Computed values

We ran r2SCAN meta-GGA on Pt_Ni in Ni2 Rh7 (P-31m) (1 in 6) and found that its density of states within about 0.4 eV of the Fermi energy is 1.321 states/eV per atom, its spin polarization P close to the Fermi level is -0.57 % and its maximum atom-resolved spin moment is 0.990 μ_B.

When Ge3Si (P3m1) is calculated with HSE06 hybrid DFT, the calculated largest eigenvalue gap in the neighborhood of the Fermi level is 0.697 eV and the calculated gap between the highest occupied and lowest unoccupied levels is 0.697 eV.

We ran r2SCAN+D3(BJ)+SOC on neutral Va_Al (next to 8 Ag and 4 Al) in Ag4 Al3 Cu1 (P2/m) (32-atom cell, from the pure elements) (remark: doubtful: it includes the strain energy of another functional's geometry) and found that its formation energy is 0.6 eV.

When Ag2 In1 Zr1 (P4mm) is calculated with DFT (PBEsol), the density of states within about 0.2 eV of the Fermi energy is 0.601 states/eV per atom, the mean Fermi speed is 4.809 10⁵ m/s, the Hill shear modulus is 28.27 GPa, the E_VRH is 78.07 GPa, the elastic constant C11 is 125.1 GPa and the elastic constant C12 is 96.89 GPa.

We ran PET-MAD-S 1.6 (machine-learned potential) on the (001) surface of Al2 Mo1 O6 (P42/mnm) (4.3 Å film) and found that its γ_surf is 2.0 J/m^2.

When Hf_Ta (next to 2 Mo, 2 Ta and 4 W) in Mo2 Ta3 W3 (Amm2) (1 in 12) is calculated with HSE06 hybrid DFT, the density of states within about 0.4 eV of the Fermi energy is 0.561 states/eV per atom.

When Bi1 F1 O2 Pb1 (P21/m) is calculated with DFT-LDA, the conduction-band effective mass is 0.50 mₑ.

When the (100) surface of Cr8 N1 (P42/mnm) (12.4 Å film) is calculated with HSE06 hybrid DFT (remark: doubtful: it includes the strain energy of another functional's geometry), the γ_surf is 3.5 J/m^2.

We ran vdW-DF2 on the (100) surface of H1 K1 Pd1 (Cmcm) (13.6 Å film) and found that its IP is 3.6 eV.

When Al1 Ca1 Cu1 (Pnma) is calculated with WC (remark: doubtful: it includes the strain energy of another functional's geometry), the E_f is -0.3 eV atom⁻¹.

When neutral Al_Ga (site 4 of 4) in Al2 As1 Ga2 Sb3 (Cm) (48-atom cell, from the pure elements) is calculated with MS0 (remark: doubtful: it includes the strain energy of another functional's geometry), the formation energy is -0.2 eV.

We ran r2SCAN+D3(BJ)-ATM on Zn substituting for In (site 2 of 2) in Sc12ZrIn3 (P4/mmm) (1 in 6) and found that its density of states within about 0.4 eV of the Fermi energy is 1.313 states/eV per atom.

We ran HSE06 hybrid DFT on a slab model of the (10-10) surface of Al1 Ga2 Zr6 (about 13 Å thick (on the ordered crystal's own axes), with Si for the outermost Ga) and found that its calculated bandgap energy is 0.0 eV.

We ran EV93 on neutral Va_Na (site 2 of 2) in Cd1 Na2 O4 Pb1 (P2/m) (32-atom cell) and found that its cell spin magnetic moment is 1 μ_B and its maximum atom-resolved spin moment is 0.105 μ_B.

We ran DFT (PBEsol) on neutral Va_Ni (12-fold site) in Ni12 Zr1 (I4/mmm) (26-atom cell, Zr-rich) and found that its formation energy is 1.4 eV.

We ran DFT-LDA on neutral Va_Nb (site 1 of 3) in Nb5 Ru1 (P4/mmm) (24-atom cell, Nb-rich) (remark: doubtful: it includes the strain energy of another functional's geometry) and found that its formation energy is 3.6 eV.

We ran HISS on F6 Fr1 Ru1 (R-3m) (remark: doubtful) and found that its harmonic mean of the directional hole effective masses is 4.077 mₑ.

When the (001) surface of Ge3 Sn1 (Cmcm) (6.3 Å film, hydrogen-capped) is calculated with r2SCAN meta-GGA, the electron affinity is 3.4 eV.

When the (10-11) surface of Mn3Ga4 (R-3m) (10.6 Å film) is calculated with HISS (remark: doubtful: it includes the strain energy of another functional's geometry), the γ_surf is 0.5 J/m^2.

When Hg2 Mg1 Se3 (Cm) is calculated with r2SCAN+rVV10+SOC, the mean atomic volume is 28 A^3/atom.

We ran HSE06 hybrid DFT on Cu1 K2 N6 O12 Pb1 (Fmmm) and found that its density of states within about 0.4 eV of the Fermi energy is 0.000 states/eV per atom and its maximum atom-resolved spin moment is 0.677 μ_B.

We ran r2SCAN+rVV10 on S_Cl in Li2IrCl6 (lithium hexachloroiridate(IV)) (R-3) (16.7% S) and found that its lattice parameter along the a axis is 6.155 Å, its c-axis lattice parameter is 16.98 Å, its average distance from the impurity site to the 3 nearest atoms is 2.619 Å and its relative change in mean atomic volume is 1.615 %.

When Li_Si in D03 trimanganese silicide (1 in 8) is calculated with PET-OMat-S (machine-learned potential), the energy of substitution is 2.7 eV.

We ran DFT-LDA on N2 W1 Zn1 (P63mc) and found that its density of states within about 0.4 eV of the Fermi energy is 0.053 states/eV per atom.

When Sr5CaZn6 (Cmmm) is calculated with DFT (PBEsol), the Debye characteristic temperature from elastic data is 234.9 K.

When neutral Al_As in Al3 As1 P2 (P-4m2) (48-atom cell) is calculated with HSE06 hybrid DFT (remark: doubtful: a missing or small moment may come from starting with too little spin, or none), the calculated largest eigenvalue gap in the neighborhood of the Fermi level is 0.345 eV, the calculated gap between the highest occupied and lowest unoccupied levels is 0.000 eV, the cell spin magnetic moment is 0.000 μ_B and the maximum atom-resolved spin moment is 0.000 μ_B.

We ran HISS on NaScS2 (R-3m) and found that its calculated bandgap energy is 3.2 eV.

When Ag1 Au1 Ti2 Zn4 (P4/mmm) is calculated with DFT (PBEsol), the mean atomic volume is 15 A^3/atom.

We ran WC on Cu_Mg in Mg1 Te4 Y2 (I41/amd) (1 in 4) (remark: doubtful: it includes the strain energy of another functional's geometry) and found that its energy of substitution is 2.4 eV.

When N_O (site 3 of 3) in Gd2Ge2O7 (gadolinium pyrogermanate) (C2/m) (1 in 21) is calculated with HSE06 hybrid DFT (remark: doubtful), the calculated largest eigenvalue gap in the neighborhood of the Fermi level is 3.110 eV.

When a nanosheet of Ag1 In1 P2 Se6 (P-31c) (1 layer) is calculated with mBEEF, the IP is 5.9 eV.

We ran r2SCAN meta-GGA on a neutral P-on-Al antisite in InGaAlP3 (Cc) (36-atom cell) and found that its average nearest-neighbor outward relaxation at the defect site is 0.040 Å and its displacement d_max of the most displaced host atom is 0.223 Å.